DFT results

Calculations on AuSc4AsSe2 in No. 10 with r²SCAN yield a density of states at the Fermi energy including spin-orbit interaction of 0.56 per eV per atom.
Calculations on Li2CrP2O8 in No. 9 with r²SCAN+U yield an average QTAIM charge of Li of 0.91 e, an average QTAIM charge of Cr of 2.18 e, an average QTAIM charge of P of 3.89 e and an average QTAIM charge of O of -1.47 e.
With r²SCAN+rVV10, we obtain for InYTeSe in No. 160 a bulk modulus B of 32 GPa.
Calculations on SnIn2Ag in No. 164 with r²SCAN yield an electronic DOS at the Fermi energy of 0.43 per eV per atom.
Calculations on AlPt5Ti4 in No. 123 with r²SCAN yield a worst-axis ρ_0λ of 163 ×10⁻¹⁶ Ω m².
Calculations on AuPdSb in No. 107 with r²SCAN yield a reflectance at a wavelength of 450 nm of 58 %, a reflectance at a wavelength of 550 nm of 58 %, a reflectance at a wavelength of 633 nm of 57 % and a reflectance at a wavelength of 650 nm of 58 %.
With r²SCAN, we obtain for FeGeP6 in No. 12 a P 3p PDOS per atom integrated over occupied states of 3.4 and an occupied P 3p band center relative to the Fermi level of -4.95 eV.
With r²SCAN, we obtain for Al4Ga3Nb2 in No. 12 an imaginary dielectric function ε_2 (interband only) at 0.5 eV of 20, an imaginary dielectric function ε_2 (interband only) at 0.75 eV of 19, an imaginary dielectric function ε_2 (interband only) at 1 eV of 23, an imaginary dielectric function ε_2 (interband only) at 1.25 eV of 19, an imaginary dielectric function ε_2 (interband only) at 1.5 eV of 22 and an imaginary dielectric function ε_2 (interband only) at 2 eV of 28.
With r²SCAN+rVV10, we obtain for Cd5GeCl12 in No. 12 a density-of-states mass m_d* for holes of 8.4 m_0, an effective density of states in the valence band at 300 K of 6.1e+20 cm^-3 and a ΔE(VB1–VB2) of 1.04 eV.
With HSE, we obtain for Li2Mn3TeO8 in C2/c a theoretical direct gap E_g^dir of 2.03 eV and a theoretical band gap with SOC of 2.01 eV.
Calculations on Mn2SrP2 in No. 139 with r²SCAN yield a mean Mn spin magnetic moment including the spin polarization it induces of 4.21 μB.
Calculations on Sr4AlSn3 in Pmm2 with r²SCAN yield an imaginary dielectric function ε_2 (interband only) at 3 eV of 11 and an imaginary dielectric function ε_2 (interband only) at 5 eV of 5.4.